{"formula": "Mg14InSn", "sg": "P4/mmm", "case": "neutral N interstitial, 32-atom cell, from the pure elements", "xc": "r2SCAN meta-GGA", "energy of formation [eV]": -1.74}
{"formula": "Ag2SnTe3", "sg": "Cc", "case": "neutral Sn vacancy (VSn), supercell size: 36 atoms, reference: pure elements", "xc": "DFT-LDA", "remark": "doubtful: it includes the strain energy of another functional's geometry", "energy of formation [eV]": 2.24}
{"formula": "ZrFe5Ga7", "sg": "C2", "case": "neutral Ga vacancy (VGa) (next to 4 Fe and 6 Ga), supercell size: 26 atoms, reference: pure elements", "xc": "WC", "remark": "doubtful: it includes the strain energy of another functional's geometry", "energy of formation [eV]": 1.47}
{"formula": "Sr2Ga3", "sg": "Cmcm", "case": "neutral Sr vacancy (VSr) (7-fold site), supercell of 50 atoms, under strontium-rich conditions", "xc": "r2SCAN meta-GGA", "energy of formation [eV]": 2.46}
{"formula": "La3FeGa3Ge2", "sg": "P31m", "case": "neutral La self-interstitial (La_i), supercell size: 27 atoms, reference: pure elements", "xc": "HSE06 hybrid DFT", "remark": "doubtful: it includes the strain energy of another functional's geometry", "energy of formation [eV]": 2.57}
{"formula": "Nb3MoN4", "sg": "P-6m2", "case": "neutral Mo vacancy (VMo), supercell size: 32 atoms, reference: pure elements", "xc": "DFT (PBEsol)", "energy of formation [eV]": -0.14}
{"formula": "IrCo4Al5", "sg": "Cmmm", "case": "neutral Co-on-Al antisite (CoAl) (next to 6 Al, 6 Co and 2 Ir), supercell size: 40 atoms, reference: pure elements", "xc": "PET-OMat-S (machine-learned potential)", "energy of formation [eV]": 1.81}
{"formula": "LaIr2Al3", "sg": "Cmcm", "case": "neutral Al-on-Ir antisite (AlIr), supercell size: 24 atoms, reference: pure elements", "xc": "PET-MAD-S 1.6 (machine-learned potential)", "energy of formation [eV]": 1.35}
{"formula": "AuPS2", "case": "neutral S-on-P antisite (SP) in a sheet, supercell size: 32 atoms, reference: pure elements", "xc": "HSE06 hybrid DFT", "remark": "doubtful: it includes the strain energy of another functional's geometry", "energy of formation [eV]": 2.42}
{"formula": "LaYPd6", "sg": "P4/mmm", "case": "neutral Y vacancy, 32-atom cell, from the pure elements", "xc": "PET-OMat-S (machine-learned potential)", "energy of formation [eV]": 5.09}
{"formula": "Nb2CrFe3", "sg": "R-3m", "case": "neutral Fe vacancy, 24-atom cell, from the pure elements", "xc": "PET-OMat-S (machine-learned potential)", "energy of formation [eV]": 1.96}
{"formula": "Ba2Pt3AuGa4", "sg": "P-4m2", "case": "neutral Pt vacancy (4-fold site), 30-atom cell, from the pure elements", "xc": "MACE-MPA-0 (machine-learned potential)", "energy of formation [eV]": 1.24}